Simulation summary

Calculations on Sr₂Mg₂BiSb (space group I4mm) (SL with (m, n) = (1, 1)) with SOGGA yield a formation enthalpy of -0.7 eV/atom.

Calculations on LaPdGa₂Si (space group Imm2) with SCAN (remark: doubtful: it includes the strain energy of another functional's geometry) yield a formation enthalpy of -0.8 eV/atom.

With r2SCAN, we obtain for VW₂Si₃C₆ (space group P3m1) a formation enthalpy of 0.1 eV/atom.

Calculations on GeBiSe (space group C2/m) with r2SCAN (remark: doubtful: it includes the strain energy of another functional's geometry) yield a formation enthalpy of -0.1 eV/atom.